Computed values

NdReGe (P4/nmm) by DFT-PBEsol -> net magnetic moment 1.1 μB per atom
Ba$_2$Co$_3$Rh$_3$Pb$_4$ (P6/mmm), 2 + 2 superlattice by HISS (remark: doubtful) -> volume 23 Å³ per atom